First-principles data

HfRh2Zn (P4/mmm), neutral C interstitial, 32-atom cell, chemical potentials of the pure elements / DFT (PBEsol) / energy of formation 3.2 eV
MgB2C2 (Pnnm), neutral B vacancy, 60-atom cell, chemical potentials of the pure elements / DFT (PBEsol) / energy of formation 4.7 eV
Sn4GeSi3 (R3m), neutral Si vacancy (next to 3 Si and 1 Sn), 32-atom cell, chemical potentials of the pure elements / DFT (PBEsol) / energy of formation -0.7 eV
Na2SrSnCl6 (R3), neutral Sr on the Na site (site 1 of 2), 30-atom cell, chemical potentials of the pure elements / DFT (PBEsol) / energy of formation -0.5 eV
SnSi7C2Ge6 (Imm2), neutral O interstitial, 32-atom cell, chemical potentials of the pure elements / hybrid DFT (HSE06) (remark: doubtful: it includes the strain energy of another functional's geometry) / energy of formation -3.3 eV
Ga8Se5S3 (P3m1), neutral Se vacancy (site 2 of 5), 48-atom cell, chemical potentials of the pure elements / PET-MAD-S 1.6+D3(BJ) (machine-learned potential) / energy of formation 3.1 eV
Mg2Sc2Au2AgZn (P-4m2), neutral Sc on the Ag site, 32-atom cell, chemical potentials of the pure elements / DFT (PBEsol) / energy of formation 0.9 eV
LaY2Pd9 (P4/mmm), neutral native Pd interstitial, 24-atom cell, chemical potentials of the pure elements / DFT (PBEsol) / energy of formation 1.8 eV
HfTa4VC4 (R-3m), neutral Ta vacancy (site 1 of 2), 40-atom cell, chemical potentials of the pure elements / r2SCAN+D3(BJ)-ATM+SOC (remark: doubtful: it includes the strain energy of another functional's geometry) / energy of formation 5.9 eV
Pt2Cu3Zn3 (Pmmm), neutral Cu on the Pt site, 32-atom cell, chemical potentials of the pure elements / TM (remark: doubtful: it includes the strain energy of another functional's geometry) / energy of formation 1.2 eV
Y3ScIn4N8 (Cm), neutral O interstitial, 32-atom cell, chemical potentials of the pure elements / MS1 (remark: doubtful: it includes the strain energy of another functional's geometry) / energy of formation 0.1 eV
Sc4IrAl3 (Pmmm), neutral Ir on the Sc site (next to 4 Al, 4 Ir and 6 Sc), 32-atom cell, chemical potentials of the pure elements / hybrid DFT (HSE06) (remark: doubtful: it includes the strain energy of another functional's geometry) / energy of formation 0.7 eV
GeSi4C5 (C2), neutral C vacancy (site 3 of 3), 40-atom cell, chemical potentials of the pure elements / DFT (r2SCAN) / energy of formation 3.1 eV
V3W5 (P4/mmm), neutral V-on-W antisite (next to 5 V and 9 W), 32-atom cell, V-rich / DFT (r2SCAN) / energy of formation 0.0 eV
SnGe3 (R3m), neutral Ge vacancy (site 4 of 6), 32-atom supercell, Ge-rich conditions / hybrid DFT (HSE06) (remark: doubtful: it includes the strain energy of another functional's geometry) / energy of formation 2.8 eV
Hf2TiNi4Ge4 (Immm), neutral Ge vacancy (9-fold site), 33-atom cell, chemical potentials of the pure elements / r2SCAN+rVV10 / energy of formation 2.6 eV
Pb8S4Se3Te (P-1), neutral Te on the Pb site (site 1 of 4), 32-atom cell, chemical potentials of the pure elements / optB88-vdW (remark: doubtful: it includes the strain energy of another functional's geometry) / energy of formation 2.1 eV
BaPdP (P213), neutral native P interstitial, 24-atom cell, chemical potentials of the pure elements / OFR2 (remark: doubtful: it includes the strain energy of another functional's geometry) / energy of formation 1.2 eV
WRu3Si2 (P4/mmm), neutral Ru vacancy (13-fold site), 24-atom cell, chemical potentials of the pure elements / rev-vdW-DF2 (remark: doubtful: it includes the strain energy of another functional's geometry) / energy of formation 2.5 eV
La3Pd8Cu (Cm), neutral La vacancy (next to 1 Cu, 3 La and 12 Pd), 36-atom cell, chemical potentials of the pure elements / r2SCAN+SOC (remark: doubtful: it includes the strain energy of another functional's geometry) / energy of formation 2.4 eV
Zn6S5Se (P31m), neutral Zn vacancy (site 2 of 3), 36-atom cell, chemical potentials of the pure elements / rev-vdW-DF2 (remark: doubtful: it includes the strain energy of another functional's geometry) / energy of formation 3.8 eV
Mg2Sc2Ag3Zn (P-4m2), neutral Sc vacancy, 32-atom cell, chemical potentials of the pure elements / DFT (r2SCAN) / energy of formation 2.2 eV
Cs2ZnS2 (Ibam), neutral He interstitial, 30-atom cell, chemical potentials of the pure elements / DFT (PBEsol) / energy of formation 0.2 eV
Zn6SSe2Te3 (Pm), neutral native Se interstitial, 24-atom cell, chemical potentials of the pure elements / DFT (LDA) (remark: doubtful: it includes the strain energy of another functional's geometry) / energy of formation 1.5 eV
Ba3Cu2Si4 (C2/m), neutral Si vacancy (next to 2 Cu and 1 Si), 27-atom cell, chemical potentials of the pure elements / DFT (PBEsol) / energy of formation 1.7 eV
hexagonal LaH3O3 (P63/m), neutral Li interstitial, 28-atom cell, from the pure elements / DFT (PBEsol) (remark: doubtful: the cell isn't fully relaxed) / energy of formation 0.5 eV
Ba2Rh (P-3m1), neutral H interstitial, 36-atom supercell, Rh-rich conditions / DFT (r2SCAN) / energy of formation -0.8 eV
Hf2TaS3Se3 (P3m1), neutral Se vacancy (site 3 of 3), 36-atom cell, chemical potentials of the pure elements / HSE06+D3(BJ) (remark: doubtful: it includes the strain energy of another functional's geometry) / energy of formation 4.2 eV
TaRuCoGa (F-43m), neutral Co-on-Ga antisite, 32-atom cell, from the pure elements / DFT (r2SCAN) (remark: doubtful) / energy of formation 1.4 eV
Mo6PtGa (Pm-3), neutral Mo on the Ga site, 32-atom cell, chemical potentials of the pure elements / DFT (PBEsol) / energy of formation 1.4 eV
K3BiAs6Se12 (P-3), neutral Se interstitial, 44-atom cell, from the pure elements / PBEsol+D3 (remark: doubtful: it includes the strain energy of another functional's geometry) / energy of formation 0.3 eV
LaY3As4 (Cmmm), neutral La on the Y site (site 1 of 2), 32-atom cell, chemical potentials of the pure elements / DFT (r2SCAN) / energy of formation 0.3 eV